Computed values

[r2SCAN+rVV10] Rb₂SnAs₂ [Ibam, orthorhombic]: total magnetic moment per atom = 0.00 μB/atom
[HSEsol] Sr₁₆CaZn₇P₁₆ [P1, triclinic]: total magnetic moment per atom = 0.00 μB/atom